Calculated properties

Task: estimate the ωB97M-V//ωB97X-D3(BJ) result for gas-phase NH₃ activation by Ir(CH₂CHCH₂)(CO)₃ through oxidative addition to yield IrH(CH₂CHCH₂)(NH₂)(CO)₃ (remark: this method missed its lab check on transition metals' reaction enthalpies).
Answer: reaction enthalpy at 298 K 93.7 kJ/mol, Gibbs energy of reaction at 100 °C and 1 bar 146.4 kJ/mol, Gibbs energy of reaction at 200 °C and 1 bar 160.6 kJ/mol, Gibbs energy of reaction at 300 °C and 1 bar 174.7 kJ/mol and Gibbs energy of reaction at 400 °C and 1 bar 188.5 kJ/mol

Q: What does ωB97M-V//ωB97X-D3(BJ) give for the gas-phase reaction Mo(CO)5 + SiH3NHSiH3 → MoH(N(SiH3)2)(CO)5 (second reactant: a molecular model of an imide bridge; surface modeled: silicon nitride) (remark: not checked against measurements; the product's new H bridges the metal and a ligand's carbon)?
A: The reaction enthalpy at 298 K is 40.9 kJ/mol, the Gibbs energy of reaction at 100 °C and 1 bar is 111.4 kJ/mol, the Gibbs energy of reaction at 200 °C and 1 bar is 130.0 kJ/mol, the Gibbs energy of reaction at 300 °C and 1 bar is 148.2 kJ/mol and the Gibbs energy of reaction at 400 °C and 1 bar is 166.2 kJ/mol.